## Sn4Te3SeH4I4 [R3m]
SCAN+rVV10 results
hole effective mass (harmonic mean over directions): 0.815 mₑ

## W$_2$MoSe$_6$ [P-6m2], at 2 GPa
r2SCAN+D3(BJ) results
hole effective mass (harmonic mean over directions): 0.841 mₑ

## AlSiO$_3$ [P-31m], +1% biaxial strain in the (0001) plane
r2SCAN-L results
hole effective mass (harmonic mean over directions): 0.914 mₑ
energy relative to the unstrained structure: 2.412 meV atom⁻¹
average in-plane stress (σ$_{xx}$ + σ$_{yy}$)/2 (tensile > 0): 4.204 GPa

## YVNO [P4/mmm]
TPSS results
remark: doubtful
hole effective mass (harmonic mean over directions): 2.656 mₑ

## Ag$_3$TaSSe$_3$ [R3m], +1% biaxial strain in the (11-20) plane
DFT-r2SCAN results
hole effective mass (harmonic mean over directions): 0.707 mₑ
energy relative to the unstrained structure: 0.634 meV atom⁻¹
average in-plane stress (σ$_{xx}$ + σ$_{yy}$)/2 (tensile > 0): 0.365 GPa

## pyrite-type platinum pernitride, +0.8% biaxial strain in the (001) plane
WC results
remark: doubtful
hole effective mass (harmonic mean over directions): 0.257 mₑ

## ordered Cs$_{0.5}$K$_{0.5}$HCl$_2$ [I422]
DFT-PBEsol results
remark: doubtful
hole effective mass (harmonic mean over directions): 1.299 mₑ

## NaLa$_2$TlS$_4$ [P2/m]
DFT-r2SCAN results
hole effective mass (harmonic mean over directions): 0.416 mₑ

## MgLu2SiO6 [R-3]
DFT-r2SCAN results
remark: doubtful
hole effective mass (harmonic mean over directions): 2.231 mₑ

## calcium pyroantimonate [P2$_1$]
DFT-PBEsol results
remark: doubtful
hole effective mass (harmonic mean over directions): 2.531 mₑ

## cubic KTO
DFT (LDA) results
remark: doubtful
hole effective mass (harmonic mean over directions): 1.398 mₑ

## chalcopyrite silver gallium telluride, -0.5% uniaxial strain along [110]
DFT-PBEsol results
remark: doubtful: the gap is so narrow that the bands may be inverted
hole effective mass (harmonic mean over directions): 0.078 mₑ

## Mg$_2$AsBiO$_6$ [R3]
DFT-r2SCAN results
hole effective mass (harmonic mean over directions): 2.470 mₑ
modulus of rigidity (Hill average): 70.21 GPa
E$_{Hill}$: 181.6 GPa
elastic stiffness coefficient c$_{11}$: 271.4 GPa
elastic stiffness coefficient c$_{12}$: 111.4 GPa

## α-germanium selenide [Pnma], -1.5% uniaxial strain along [010]
TM results
hole effective mass (harmonic mean over directions): 0.970 mₑ

## C$_6$H$_{16}$O$_{14}$ [P-1], at 8 GPa
r2SCAN+D3(BJ) results
hole effective mass (harmonic mean over directions): 1.885 mₑ

## NaBrF [I4/mmm]
DFT-PBEsol results
hole effective mass (harmonic mean over directions): 1.153 mₑ

## carbon diselenide [Pa-3], at 0.5 GPa
MS-PBEl results
hole effective mass (harmonic mean over directions): 1.095 mₑ

## ordered MoS$_{1.5}$Te$_{0.25}$Se$_{0.25}$ [P1]
rev-vdW-DF2 results
hole effective mass (harmonic mean over directions): 0.909 mₑ

## C$_2$N$_4$O$_4$S$_3$ [C2/c], at 3 GPa
r2SCAN+D3(BJ) results
hole effective mass (harmonic mean over directions): 2.091 mₑ

## half-Heusler TiPtGe [F-43m]
MS2 results
hole effective mass (harmonic mean over directions): 0.645 mₑ

## SiSe2 [P-3m1], +2.25% biaxial strain in the (0001) plane
PBEsol+D3(BJ) results
hole effective mass (harmonic mean over directions): 0.958 mₑ

## ZrSi$_5$N$_8$ [I-4]
GFN1-xTB (tight binding) results
remark: doubtful
hole effective mass (harmonic mean over directions): 3.253 mₑ

## Ba3SrPd2O6 [C2]
DFT-r2SCAN results
remark: doubtful
hole effective mass (harmonic mean over directions): 1.974 mₑ

## C6H10Br2HgN2S4 [P-1], at 6 GPa
r2SCAN+D3(BJ) results
hole effective mass (harmonic mean over directions): 1.717 mₑ